Within r2SCAN+rVV10, (001)-oriented polar orthorhombic HfO2 (space group Pca2_1) between short-circuited titanium-terminated TiN(111) electrodes (8 cation planes thick, rock-salt TiN strained to fit the film, abrupt single-domain model, polarization counted from cubic fluorite, with 1/2 O removed for each outermost cation at its top interface, polarized away from the top interface, at the interface that the polarization points away from) (remark: not checked against measurements) is found to have a height of the first electrode layer above the film's outermost cations of 2.71 angstrom, a vertical buckling in the electrode's terminating layer at the interface of 0.09 angstrom, a Bader charge per unit area of the electrode half nearer the interface of 3.51 e/nm², an average Bader charge per O atom in the film's outermost O layer of -1.41 e and a furthest extent of the film's oxygen beyond its last cation layer towards the electrode of 1.58 angstrom.
Within DFT-r2SCAN, an extra Ni atom in amorphous MgAl2O4 (charge +2, Fermi level at mid-gap, mean over cells' lowest sites) (remark: not checked against measurements; a learned potential made the glass) is found to have a solution energy relative to bulk Ni of 2.01 eV and an incorporation energy relative to an isolated Ni atom of -2.58 eV.